First-principles data

At the optB86b-vdW level, antiperovskite SnSr3O shows a bulk modulus of 49 GPa.
At the PET-OMat-S (machine-learned potential) level, CoB (Pnma) shows a bulk modulus of 294 GPa.
At the PET-MAD-S 1.6 (machine-learned potential) level, Ti5Mo3C2N2 (C2) shows a bulk modulus of 194 GPa.
According to rVV10, ZrPt4Se8Te2 (P3m1) (on the lattice of VPt4Se8Te2) has a bulk modulus of 60 GPa.
According to LDA, Ni7V (Fm-3m) (remark: doubtful) has a bulk modulus of 259 GPa.
At the PET-MAD-S 1.6 (machine-learned potential) level, Pd4Pt2La2B (I4/mmm) shows a bulk modulus of 130 GPa.
At the r²SCAN level, Cu3V (Fm-3m) shows a bulk modulus of 180 GPa.
At the PBEsol level, NiPt2Ta3 (P21/m) shows a bulk modulus of 235 GPa.
According to PET-OMat-S (machine-learned potential), Ni2Pd2Ag4Fe11Mn (I4mm) has a bulk modulus of 101 GPa.
At the PBEsol level, delafossite ScCuO2 (R-3m) shows a bulk modulus of 148 GPa.
At the HSE06 level, LaMgSrBaTe4 (P2/m) shows a bulk modulus of 41 GPa.
At the HSE06 level, Sc6Mg2N (Fm-3m) shows a bulk modulus of 65 GPa.
At the MACE-MPA-0 (machine-learned potential) level, HgZn2SSe2 (Cmc21) shows a bulk modulus of 54 GPa.
According to r2SCAN+D3(BJ), TiHfS2Se2 (P2/m) has a bulk modulus of 39 GPa.
At the PBEsol level, BaAuCu2 (R-3m) shows a bulk modulus of 61 GPa.
According to SevenNet-l3i5 (machine-learned potential), BaB2GeO6 (R-3) has a bulk modulus of 111 GPa.